Calculated properties

[r²SCAN] BaAg6Zn6 (Immm): ε_2 at 0.5 eV excluding the intraband (Drude) term = 103, ε_2 at 0.75 eV excluding the intraband (Drude) term = 64, ε_2 at 1 eV excluding the intraband (Drude) term = 48, ε_2 at 1.25 eV excluding the intraband (Drude) term = 35, ε_2 at 1.5 eV excluding the intraband (Drude) term = 21, ε_2 at 2 eV excluding the intraband (Drude) term = 14
[r²SCAN] LaMg4Rh (Pmma): ε_2 at 3 eV excluding the intraband (Drude) term = 8.8, ε_2 at 5 eV excluding the intraband (Drude) term = 4.5
[r²SCAN] hexagonal Zr2Sc (#191): ε_2 at 3 eV excluding the intraband (Drude) term = 19, ε_2 at 5 eV excluding the intraband (Drude) term = 5.9
[r²SCAN] tetragonal NbSc3 (#139): ε_2 at 3 eV excluding the intraband (Drude) term = 11, ε_2 at 5 eV excluding the intraband (Drude) term = 5.4
[r²SCAN] Sr2Au4ZnAl3 (P-4m2): ε_2 at 3 eV excluding the intraband (Drude) term = 6.1, ε_2 at 5 eV excluding the intraband (Drude) term = 5.8
[r²SCAN] Zr5Mn (Cmmm): ε_2 at 0.5 eV excluding the intraband (Drude) term = 77, ε_2 at 0.75 eV excluding the intraband (Drude) term = 49, ε_2 at 1 eV excluding the intraband (Drude) term = 36, ε_2 at 1.25 eV excluding the intraband (Drude) term = 35, ε_2 at 1.5 eV excluding the intraband (Drude) term = 31, ε_2 at 2 eV excluding the intraband (Drude) term = 27
[r²SCAN] tetragonal Cu4LaP3 (#129): ε_2 at 0.5 eV excluding the intraband (Drude) term = 6.2, ε_2 at 0.75 eV excluding the intraband (Drude) term = 7.2, ε_2 at 1 eV excluding the intraband (Drude) term = 2.5, ε_2 at 1.25 eV excluding the intraband (Drude) term = 6.1, ε_2 at 1.5 eV excluding the intraband (Drude) term = 20, ε_2 at 2 eV excluding the intraband (Drude) term = 19
[r²SCAN] cubic GaPtZrMg (#216): ε_2 at 3 eV excluding the intraband (Drude) term = 15, ε_2 at 5 eV excluding the intraband (Drude) term = 14
[r²SCAN] tetragonal IrCo8 (#139): ε_2 at 3 eV excluding the intraband (Drude) term = 18, ε_2 at 5 eV excluding the intraband (Drude) term = 5.3
[r²SCAN] tetragonal Au3Pd4Mn (#139): ε_2 at 0.5 eV excluding the intraband (Drude) term = 46, ε_2 at 0.75 eV excluding the intraband (Drude) term = 44, ε_2 at 1 eV excluding the intraband (Drude) term = 32, ε_2 at 1.25 eV excluding the intraband (Drude) term = 27, ε_2 at 1.5 eV excluding the intraband (Drude) term = 24, ε_2 at 2 eV excluding the intraband (Drude) term = 19
[r²SCAN] tetragonal Al4Zn3PdLa2 (#115): ε_2 at 0.5 eV excluding the intraband (Drude) term = 63, ε_2 at 0.75 eV excluding the intraband (Drude) term = 31, ε_2 at 1 eV excluding the intraband (Drude) term = 25, ε_2 at 1.25 eV excluding the intraband (Drude) term = 21, ε_2 at 1.5 eV excluding the intraband (Drude) term = 26, ε_2 at 2 eV excluding the intraband (Drude) term = 23
[r²SCAN] La2Rh4GaSn3 (P-4m2): ε_2 at 3 eV excluding the intraband (Drude) term = 8.4, ε_2 at 5 eV excluding the intraband (Drude) term = 6.6
[r2SCAN+rVV10] tetragonal Bi2Nb (#140): ε_2 at 3 eV excluding the intraband (Drude) term = 26, ε_2 at 5 eV excluding the intraband (Drude) term = 10
[r²SCAN] hexagonal AlAuAg (#187): ε_2 at 3 eV excluding the intraband (Drude) term = 10, ε_2 at 5 eV excluding the intraband (Drude) term = 3.6
[r²SCAN] Ti2Ni9Sb (P4/mmm): ε_2 at 3 eV excluding the intraband (Drude) term = 19, ε_2 at 5 eV excluding the intraband (Drude) term = 7.8
[r²SCAN] monoclinic Au5Ag6Sb (#12): ε_2 at 3 eV excluding the intraband (Drude) term = 6.9, ε_2 at 5 eV excluding the intraband (Drude) term = 4.1
[r²SCAN] tetragonal PdSc2Ge2 (#127): ε_2 at 0.5 eV excluding the intraband (Drude) term = 42, ε_2 at 0.75 eV excluding the intraband (Drude) term = 25, ε_2 at 1 eV excluding the intraband (Drude) term = 23, ε_2 at 1.25 eV excluding the intraband (Drude) term = 19, ε_2 at 1.5 eV excluding the intraband (Drude) term = 21, ε_2 at 2 eV excluding the intraband (Drude) term = 17
[r²SCAN] hexagonal In2Rh4YLa (#187): ε_2 at 3 eV excluding the intraband (Drude) term = 11, ε_2 at 5 eV excluding the intraband (Drude) term = 7.8
[r²SCAN] orthorhombic InZn5Y2 (#63): ε_2 at 3 eV excluding the intraband (Drude) term = 13, ε_2 at 5 eV excluding the intraband (Drude) term = 7.3
[r²SCAN] tetragonal GaPtPd2 (#123): ε_2 at 3 eV excluding the intraband (Drude) term = 15, ε_2 at 5 eV excluding the intraband (Drude) term = 7.0
[r²SCAN] hexagonal AlAuLa (#187): ε_2 at 0.5 eV excluding the intraband (Drude) term = 63, ε_2 at 0.75 eV excluding the intraband (Drude) term = 43, ε_2 at 1 eV excluding the intraband (Drude) term = 32, ε_2 at 1.25 eV excluding the intraband (Drude) term = 19, ε_2 at 1.5 eV excluding the intraband (Drude) term = 27, ε_2 at 2 eV excluding the intraband (Drude) term = 13
[r2SCAN+rVV10] tetragonal La5SbS4 (#139): ε_2 at 0.5 eV excluding the intraband (Drude) term = 29, ε_2 at 0.75 eV excluding the intraband (Drude) term = 8.1, ε_2 at 1 eV excluding the intraband (Drude) term = 4.3, ε_2 at 1.25 eV excluding the intraband (Drude) term = 2.8, ε_2 at 1.5 eV excluding the intraband (Drude) term = 2.5, ε_2 at 2 eV excluding the intraband (Drude) term = 2.9
[r²SCAN] tetragonal Sn3AuPd4Sr2 (#115): ε_2 at 0.5 eV excluding the intraband (Drude) term = 70, ε_2 at 0.75 eV excluding the intraband (Drude) term = 45, ε_2 at 1 eV excluding the intraband (Drude) term = 28, ε_2 at 1.25 eV excluding the intraband (Drude) term = 20, ε_2 at 1.5 eV excluding the intraband (Drude) term = 14, ε_2 at 2 eV excluding the intraband (Drude) term = 8.1
[r²SCAN] cubic AlPt2Mg3 (#227): ε_2 at 3 eV excluding the intraband (Drude) term = 12, ε_2 at 5 eV excluding the intraband (Drude) term = 5.4